First-principles data

Co-Al compound Co$_{3}$Al (Fm$\bar{3}$m), (1 1 0)-oriented surface by r2SCAN meta-GGA => surface energy 2.18 J/m2
ZnXe7I8F56 (No. 12) by r2SCAN+rVV10 => density 4.35 g/cm³, energy above competing phases 26 meV/atom, cohesive energy 2.32 eV/atom
Co-Sn compound CoSn (P6/mmm), (10$\bar{1}$3)-oriented surface, no spin by GGA-PBEsol => work function 4.56 eV
thallium bismuth selenide (R$\bar{3}$m) by r2SCANh => theoretical band gap 0.83 eV